With r²SCAN, we obtain for ScPdPt₂ (No. 123) an energy of the highest-frequency phonon mode of 31 meV.
With r²SCAN + spin-orbit coupling, we obtain for electrons in AuInS (No. 14) (remark: The undoped crystal's own electrons and holes change the coefficient by 10 μV/K or more up to 10¹⁸ per cm³ at 900 K, and the second set's often at heavier doping and lower temperature too. Those values hang on the gap, and on giving electrons and holes the same relaxation time. r2SCAN usually makes a gap too narrow. HSE06 gives these bands a gap of 1.37 eV) a S (300 K, doping 1e+18 cm⁻³) of -550 uV/K, a S (300 K, doping 1e+19 cm⁻³) of -353 uV/K, a S (300 K, doping 1e+20 cm⁻³) of -161 uV/K and a S (300 K, doping 1e+21 cm⁻³) of -44 uV/K.
With r²SCAN + spin-orbit coupling, we obtain for Bi2OSe2 (Cmc21) (remark: The undoped crystal's own electrons and holes change the coefficient by 10 μV/K or more up to 10¹⁸ per cm³ at 600 K and up to 10¹⁹ at 900 K, and the second set's often at heavier doping and lower temperature too. Those values, of which some even have their sign reversed, hang on the gap, and on giving electrons and holes the same relaxation time. r2SCAN usually makes a gap too narrow. HSE06 gives these bands a gap of 0.79 eV) an undoped thermopower at 300 K with ∇T along a of -517 uV/K, an undoped thermopower at 600 K with ∇T along a of -277 uV/K, an undoped thermopower at 900 K with ∇T along a of -224 uV/K, an intrinsic S_bb(300 K) of -526 uV/K, an intrinsic S_bb(600 K) of -263 uV/K and an intrinsic S_bb(900 K) of -207 uV/K.
Calculations on CaMg₆NiO₈ (No. 123) with r²SCAN+U yield a per-axis rms displacement of Ca atoms from equilibrium at 0 K of 0.039 Å, a per-axis rms displacement of Mg atoms from equilibrium at 0 K of 0.049 Å, a per-axis rms displacement of Ni atoms from equilibrium at 0 K of 0.039 Å and a per-axis rms displacement of O atoms from equilibrium at 0 K of 0.053 Å.
With r²SCAN, we obtain for BiGeSbO6 (P-31c) a strongest IR peak position of 388 cm⁻¹, a band strength A of the most intense IR absorption of 2685 km/mol, a total integrated IR intensity of 8730 km/mol and a highest infrared-active longitudinal optical mode frequency of 701 cm⁻¹.
With r²SCAN + spin-orbit coupling, we obtain for holes in chalcopyrite ZnSiP₂ (No. 122) a peak thermoelectric power factor per relaxation time at 300 K of 17 ×10¹⁰ W/(m K² s), a peak thermoelectric power factor per relaxation time at 600 K of 50 ×10¹⁰ W/(m K² s) and a peak thermoelectric power factor per relaxation time at 900 K of 87 ×10¹⁰ W/(m K² s).
With r²SCAN, we obtain for MgZnGeO₄ (No. 91) (evaluated at temperature T = 300 K) an upper cut-off frequency enclosing 50% of the integrated spectral thermal conductivity κ(ω) for 100 nm grains of 88 cm⁻¹ and an upper cut-off frequency enclosing 90% of the integrated spectral thermal conductivity κ(ω) for 100 nm grains of 206 cm⁻¹.
With r²SCAN+U, we obtain for MnFe2Sb2(PO4)6 (R-3) a per-axis rms displacement of Mn atoms from equilibrium at 298 K of 0.113 Å, a per-axis rms displacement of Fe atoms from equilibrium at 298 K of 0.073 Å, a per-axis rms displacement of Sb atoms from equilibrium at 298 K of 0.064 Å, a per-axis rms displacement of P atoms from equilibrium at 298 K of 0.069 Å and a per-axis rms displacement of O atoms from equilibrium at 298 K of 0.109 Å.